At the PBEsol level, a (010) slab of Sn8CuAu (C222, #21) (5.8 Å film) shows a mean nearest-neighbor separation of 2.721 Å, a vertical distance between the film's topmost and bottommost nuclei of 2.755 Å and a closest atom–atom distance of 2.707 Å.
At the PBEsol level, a (11-20) slab of ZnHgMgS3 (P3m1, #156) (6.0 Å film) shows a mean nearest-neighbor separation of 2.354 Å, a vertical distance between the film's topmost and bottommost nuclei of 4.577 Å and a closest atom–atom distance of 2.243 Å.
According to PBEsol, a (110) slab of Al (aluminum) (Fm-3m, #225) (9.9 Å film) has a mean nearest-neighbor separation of 2.783 Å, a vertical distance between the film's topmost and bottommost nuclei of 8.378 Å and a closest atom–atom distance of 2.774 Å.
According to PBEsol, a (001) slab of pyrite-type CdS2 (12.6 Å film) has a mean nearest-neighbor separation of 2.266 Å, a vertical distance between the film's topmost and bottommost nuclei of 10.86 Å and a closest atom–atom distance of 2.081 Å.
At the PBE+D3(BJ) level, a sheet of Ga2In4Se5S (Cm, #8) (1 layer) shows a mean nearest-neighbor separation of 2.551 Å, a vertical height h between the lowest and highest atoms of 5.397 Å, a lattice constant a of 3.899 Å and a b-axis lattice constant of 20.27 Å.
At the PBE level, the (010) surface of Si2CGe (Cm) (6.9 Å film) shows a mean nearest-neighbor separation of 1.989 Å, a vertical distance between the film's topmost and bottommost nuclei of 6.430 Å and a closest atom–atom distance of 1.804 Å.
At the PBEsol level, a (11-20) slab of rhombohedral lanthanum aluminate (5.4 Å film) shows a mean nearest-neighbor separation of 1.941 Å, a vertical distance between the film's topmost and bottommost nuclei of 4.611 Å and a closest atom–atom distance of 1.812 Å.
At the PBEsol level, a (110) slab of L10 PtNi (5.7 Å film) shows a mean nearest-neighbor separation of 2.561 Å, a vertical distance between the film's topmost and bottommost nuclei of 3.725 Å and a closest atom–atom distance of 2.544 Å.
At the PBEsol level, the (010) surface of Al2AsSb (Cm) (5.3 Å film) shows a mean nearest-neighbor separation of 2.678 Å, a vertical distance between the film's topmost and bottommost nuclei of 3.673 Å and a closest atom–atom distance of 2.624 Å.
At the PBE+D3(BJ) level, a sheet of GaS (gallium(II) sulfide) (R-3m, #166) (1 layer) shows a mean nearest-neighbor separation of 2.360 Å, a vertical height h between the lowest and highest atoms of 4.656 Å and a lattice constant a of 3.616 Å.
According to PBEsol, a (110) slab of CuTe (copper monotelluride) (Fm-3m, #225) (9.5 Å film) has a mean nearest-neighbor separation of 2.618 Å, a vertical distance between the film's topmost and bottommost nuclei of 7.487 Å and a closest atom–atom distance of 2.594 Å.
According to PBE, a (11-20) slab of AgCoAs4 (R-3m, #166) (8.4 Å film) has a mean nearest-neighbor separation of 2.436 Å, a vertical distance between the film's topmost and bottommost nuclei of 6.809 Å and a closest atom–atom distance of 2.327 Å.
According to PBEsol, a (100) slab of Th2S3-type titanium(III) oxide (Pnma, #62) (3.9 Å film) has a mean nearest-neighbor separation of 1.945 Å, a vertical distance between the film's topmost and bottommost nuclei of 3.702 Å and a closest atom–atom distance of 1.860 Å.
According to r2SCAN, a (001) slab of scheelite-type lutetium orthovanadate (I41/a, #88) (8.2 Å film) has a mean nearest-neighbor separation of 1.810 Å, a vertical distance between the film's topmost and bottommost nuclei of 7.284 Å and a closest atom–atom distance of 1.701 Å.
At the PBE+D3(BJ) level, a sheet of 6H-CdI2 (P3m1) (2 layers) shows a mean nearest-neighbor separation of 2.999 Å, a vertical height h between the lowest and highest atoms of 10.33 Å and an average layer-to-layer distance of 6.861 Å.
According to PBEsol, a (11-20) slab of rhombohedral sodium niobate (R3c, #161) (8.2 Å film) has a mean nearest-neighbor separation of 1.948 Å.